Calculations on polar orthorhombic (Pca21) Hf0.5Zr0.5O2 with Ca on 3.12% of the cation sites and compensating vacancies on 1.56% of the O sites ((111) film at 0% biaxial strain, one quasi-random Zr16Hf15CaO63 cell, uniform polarization reversal with oxygen crossing the cation planes, through Pbcm) with r²SCAN+rVV10 yield a mean anion displacement relative to the cations of 0.701 Å and a path-averaged effective charge of an anion of -2.01 e.
With r²SCAN+rVV10, we obtain for GaN (wurtzite), Ca content 4.17% and Zr content 4.17% of cation sites (stress-free, one quasi-random Ga44Ca2Zr2N48 cell, uniform polarization reversal through the layered hexagonal structure) a mean anion displacement relative to the cations of 1.262 Å and a path-averaged effective charge of an anion of -2.98 e.